Simulation summary

Compound & Space group & Case & Functional & Remark & Result \\
\hline
LaNiAl4Ge2 & R-3m & +2% biaxial strain in the (0001) plane, other dimensions held & MACE-MPA-0 (machine-learned potential) & without LO-TO splitting & highest zone-center phonon frequency 276 cm-1 \\
CuGa2AsS2 & I-4m2 & -2% uniaxial strain along [100] & DFT-HSE06 & - & lattice constant c 16.53 Å; density 4.713 g/cm³; mean distance to the nearest neighbour 2.340 Å; shortest distance from S to its first shell of neighbours 2.324 Å; mean transverse strain 0.531 % \\
PdIn2 & I4/mcm & - & DFT-r2SCAN & - & volume 20.5 Å³/atom \\
HgTlInSnBr4 & Cm & - & DFT-r2SCAN & - & mean distance from the In site to its 5 nearest neighbours 3.229 Å \\
SrCa3Ag & Pm-3m & - & DFT (LDA) & - & volume 37.6 Å³/atom \\
MgPb3O4 & P-43m & - & HISS & - & volume 18.7 Å³/atom \\
NiPt5Cu4Ga2 & C2/m & at 8 GPa & DFT-r2SCAN & - & volume 12.9 Å³/atom \\
Na3H2F & I4/mmm & - & DFT (LDA) & - & volume 12.3 Å³/atom \\
SrPbSO6 & P312 & - & DFT-PBEsol & - & shear modulus (Hill average) 41.59 GPa; Young's modulus (Hill average) 109.4 GPa; elastic constant C11 212.1 GPa; elastic constant C12 122.7 GPa; elastic constant C13 48.96 GPa \\
ZrAl2Si & Cmcm & - & DFT-r2SCAN & - & phonon-limited resistivity at 300 K 29.4 μΩ cm \\
Pb4CdS5 & R-3m & - & DFT-PBEsol & - & hole mass (harmonic mean over directions) 0.223 m_e; shear modulus (Hill average) 27.02 GPa; Young's modulus (Hill average) 71.09 GPa; elastic constant C11 95.36 GPa; elastic constant C12 47.62 GPa \\
Lu2Zn2AsSbO2 & P4mm & - & DFT-PBEsol & - & shear modulus (Hill average) 33.94 GPa; Young's modulus (Hill average) 89.30 GPa; elastic constant C11 186.1 GPa; elastic constant C12 36.47 GPa; elastic constant C13 43.62 GPa \\